DFT results

Calculations on a nearest-neighbor $\mathrm{In_{Si}}$–$\mathrm{O_{i}}$ pair in elemental silicon (total spin moment of 1 μB in the 0 charge state and 0 μB in the -1 charge state) with DD-r2SCAN (remark: the pair isn't bound at some charges) yield a mass-weighted displacement ΔQ between the charge states (0/-1) of 4.60 amu^½ Å and a largest displacement of an atom between the charge states (0/-1) of 0.89 Å.
With harmonic transition-state theory on r2SCAN+rVV10//rev-vdW-DF2, we obtain for the reaction Ni(CH2CHCH2)(Cp)* → Ni(CH2CHCH)(Cp)* + H* on Si-terminated NiSi2(111) precovered with 5.2 CH3 per nm² (supercell area of 1.15 nm²) (remark: the same calculation in rev-vdW-DF2 missed its lab check on clean surfaces' barriers; may be too fast, as any rise to the separated fragments isn't counted) a log10 of the forward rate constant in s⁻¹ (200 °C) of 1.4, a log10 of the forward rate constant in s⁻¹ (300 °C) of 3.5, a log10 of the forward rate constant in s⁻¹ (400 °C) of 5.0 and a log10 of the reaction probability per collision from the gas (300 °C, if the layer doesn't block it) of -8.1.